DFT results

1. GeAs2Te4 [C2/m]: HSE12 theoretical band gap 0.55 eV
2. CoNi<sub>3</sub>Cu<sub>2</sub>(1 0 0) surface [Pmn2<sub>1</sub>], 3.7 Å thick: HSE06 theoretical band gap 0.00 eV
3. ordered FeSi<sub>0.25</sub>Ge<sub>0.75</sub> [Im-3m]: HSE06 theoretical band gap 0.00 eV
4. SrMg<sub>2</sub>Cu<sub>2</sub>Sn<sub>2</sub>(10-11) surface [R-3m], 11.5 Å thick: optB86b-vdW theoretical band gap 0.00 eV
5. InGa<sub>5</sub>TeS<sub>5</sub> [Cm]: rev-vdW-DF2 theoretical band gap 1.00 eV
6. Sr2PdZn [R3m], (11-20) surface, 6.6 Å film: r2SCAN+SOC theoretical band gap 0.00 eV
7. Mg<sub>2</sub>Pd(1 0 1) surface [I4/mcm], 4.2 Å thick: HSE06 theoretical band gap 0.00 eV
8. SrH<sub>4</sub>N<sub>2</sub>(0 0 1) surface [I4<sub>1</sub>/amd], 8.2 Å thick: r2SCAN theoretical band gap 2.68 eV
9. Pb<sub>3</sub>CdSnTe<sub>5</sub> [Cm]: HISS theoretical band gap 0.77 eV
10. ScCo<sub>6</sub>Ge<sub>6</sub> [P6/mmm]: HISS theoretical band gap 0.00 eV
11. CsCuF<sub>3</sub>(1 0 1) surface [P4/mbm], 8.4 Å thick: HSE06 theoretical band gap 3.67 eV
12. MnSiGe [Fmm2]: r2SCAN theoretical band gap 0.00 eV